Calculated properties

LiBiSn2O6 (R3), at 8 GPa | HSE06@PBE | calculated direct band gap: 3.919 eV
NbWS3Se (P3m1) | GFN1-xTB (tight binding) | average DOS within approximately ±0.2 eV of the Fermi level: 0.744 states/eV per atom | Voigt–Reuss–Hill shear modulus: 19.49 GPa | Young's modulus (Voigt–Reuss–Hill average): 52.19 GPa | single-crystal elastic constant C11: 134.6 GPa | single-crystal elastic constant C12: 40.63 GPa | single-crystal elastic constant C13: 14.76 GPa
BiMnO2S (P4mm), same cell size and shape as BiCoO2S | HSEsol | net magnetic moment μ: 0.80 Bohr magnetons per atom
BaSnO2S (P4/mmm), at 3 GPa | r2SCAN+rVV10 | calculated electronic band gap: 0.00 eV
ordered In0.25Ga0.75As0.75Sb0.25 (Amm2), +1.5% shear, axes [010] and [100] | DFT-PBEsol | mean NN distance: 2.501 Å | min. Ga–1NN distance: 2.461 Å | d_max from Ga to its first coordination shell: 2.639 Å
3C-GaP, +2% equibiaxial strain in (110), other strain components zero | DFT (LDA) | calculated electronic band gap: 1.25 eV; vs expt.: unstrained GaP (zinc-blende, F-43m): band gap 2.3 eV (indirect)
Be3MgS2Te2 (R3m) | MACE-MPA-0 (machine-learned potential) | Voigt–Reuss–Hill shear modulus: 27.56 GPa | Young's modulus (Voigt–Reuss–Hill average): 71.39 GPa | single-crystal elastic constant C11: 90.53 GPa | single-crystal elastic constant C12: 43.28 GPa | single-crystal elastic constant C13: 31.91 GPa | single-crystal elastic constant C33: 130.7 GPa
MgGeCS (Pmm2) | DFT-PBEsol | Θ_D (elastic): 447.5 K
Sc2CuGeN4 (P-6m2) | DFT-PBE | E_f: -0.48 eV per atom
MoSeTe (Pm), (001) in-plane biaxial strain of +0.8% | HSE06@PBE | calculated direct band gap: 1.302 eV
wurtzite-derived MgGeN2, (001) in-plane biaxial strain of -1% | PBE+D3(BJ) | E(ε) − E(0): 2.454 meV/atom | mean biaxial stress (tension positive): -3.307 GPa
LiMgBi (P4/nmm) | optB88-vdW | lowest ω_opt(Γ) (< 0 if imaginary): 50.72 cm^-1
ordered Ga0.5InAl0.5O3 (R3) | DFT-PBEsol | bulk modulus B_0: 194 GPa
gamma-P3N5 (Imm2), -3.6% [001] uniaxial strain, lateral dimensions fixed | DFT-r2SCAN | calculated electronic band gap: 3.31 eV; vs expt.: P3N5 (amorphous): optical gap 5.1 eV (film, approximate value)
delta′-NbN (P63/mmc) | DFT-PBE | E_f: -1.16 eV per atom; vs expt.: NbN (phase not stated): formation enthalpy -59 kcal/mol (298 K)
NiCoIn (P63/mmc) | DFT-PBE | mean atomic volume: 14.1 Å^3/atom
Li2Co3NbO8 (R-3m), under uniaxial strain of -3% in the [1-100] direction | DFT-PBE | a: 5.722 Å | cell length c: 14.13 Å | volumetric mass density: 5.017 g/cm³ | mean NN distance: 1.916 Å | min. Co–1NN distance: 1.908 Å | d_max from Co to its first coordination shell: 1.956 Å
ordered GeS0.375Se0.5Te0.125 (Pm), +3% shear, axes [001] and [010] | rev-vdW-DF2 | calculated electronic band gap: 0.69 eV
L12 LaPd3 (Pm-3m) | DFT-PBE | Drude ħω_p (rms average over x, y and z): 4.448 eV | direction-averaged ρλ: 19.24 10⁻¹⁶ Ω m²
Ruddlesden–Popper Sr3V2O7 (I4/mmm) | PET-OMat-S (machine-learned potential) | mean atomic volume: 13.1 Å^3/atom
Ti3Si3N8 (P-6) | DFT-PBE | volumetric mass density: 3.255 g/cm³ | mean NN distance: 1.803 Å | a: 8.093 Å | cell length c: 3.058 Å | mean distance d_avg of the 4 nearest atoms from the Ti site: 1.910 Å
YBi (Fm-3m), on the lattice of YSb | optB86b-vdW | average DOS within approximately ±0.2 eV of the Fermi level: 0.150 states/eV per atom | Fermi velocity averaged over the Fermi surface: 7.797 10⁵ m/s | Voigt–Reuss–Hill shear modulus: 36.19 GPa | Young's modulus (Voigt–Reuss–Hill average): 93.17 GPa | single-crystal elastic constant C11: 182.9 GPa | single-crystal elastic constant C12: 18.05 GPa
ordered K1.5Na0.5CoF4 (P-3m1) | PBE+U | mean atomic volume: 17.5 Å^3/atom
LiAlTe2 (R-3m) | PET-OMat-S (machine-learned potential) | bulk modulus B_0: 34 GPa